DFT results

## Zn2CdMgS4 (Cm, no. 8), +1.6% biaxial strain in the (001) plane
DFT-r2SCAN results
mean atomic volume: 22.0 Å^3/atom

## Sr3BPO3 (P63/mmc, no. 194), on the lattice of Ba3BPO3
DFT-r2SCAN results
average nearest-neighbor distance ⟨dNN⟩: 2.126 Å
average distance from the Sr site to its first coordination shell: 2.695 Å

## MoRuNb2 (Pmmm, no. 47)
DFT (LDA) results
remark: without LO-TO splitting
ω_max(Γ): 273 cm^-1

## ZnRh2Ca2 (Immm, no. 71)
HISS results
remark: doubtful: it relaxed to a cell whose proportions differ from the given one's by over 8%
frequency of the lowest Γ-point optical mode (negative values denote imaginary frequencies): 110.5 cm^-1

## W3Ta (Immm, no. 71)
DFT-r2SCAN results
enthalpy of formation: -0.09 eV per atom

## YNiInSi2 (I-4m2)
DFT-r2SCAN results
enthalpy of formation: -0.39 eV per atom

## AgYTe2 (P2/m, no. 10)
MACE-MPA-0 (machine-learned potential) results
VRH shear modulus G: 15.09 GPa
Hill Young's modulus EH: 38.57 GPa
Poisson's ratio (Voigt–Reuss–Hill average): 0.278
longitudinal sound speed in the polycrystalline material: 2.898 km s⁻¹
transverse wave speed cT in a polycrystalline solid: 1.607 km s⁻¹
Debye temperature from elastic wave velocities: 167.7 K

## Rb2SiF2Cl4 (C2/m, no. 12)
WC results
remark: doubtful
hole effective mass (harmonic mean over directions): 1.855 m_0

## AlZn2AgTe4 (I-42m, no. 121)
PET-OMat-S (machine-learned potential) results
remark: without LO-TO splitting
ω_max(Γ): 300 cm^-1

## InBiO2 (P63/mmc), -2.4% biaxial strain in the (11-20) plane
PET-OMat-S (machine-learned potential) results
mean atomic volume: 17.0 Å^3/atom

## zincblende GaSb (F-43m, no. 216)
PET-OMAD-S (machine-learned potential) results
mean atomic volume: 28.5 Å^3/atom

## TiSi2Se6 (P-31m, no. 162)
DFT-HSE06 results
C33: 129.8 GPa
C44: 56.56 GPa
Poisson's ratio (Voigt–Reuss–Hill average): 0.263
longitudinal sound speed in the polycrystalline material: 5.469 km s⁻¹
transverse wave speed cT in a polycrystalline solid: 3.103 km s⁻¹
Debye temperature from elastic wave velocities: 376.5 K

## K4FrBr5 (Immm, no. 71), +1.2% uniaxial strain along [010]
DFT-PBEsol results
frequency of the lowest Γ-point optical mode (negative values denote imaginary frequencies): 26.67 cm^-1
mean electronic dielectric constant ε∞: 2.643
n∞ (orientational average): 1.626

## stannite Cu2CdSiTe4 (I-42m), -3% uniaxial strain along [100]
DFT-HSE06 results
remark: without LO-TO splitting
ω_max(Γ): 371 cm^-1

## Mg2GeSiSb4 (I-4, no. 82)
DD-r2SCANH results
calculated smallest direct gap: 1.316 eV

## In2Sr3As4 (C2/m, no. 12)
DFT-HSE06 results
lattice parameter a: 14.78 Å
b lattice parameter: 4.377 Å
lattice constant c: 11.33 Å
ρ_calc: 4.724 g/cm3
average nearest-neighbor distance ⟨dNN⟩: 2.779 Å
conventional unit-cell parameter β: 130.5 deg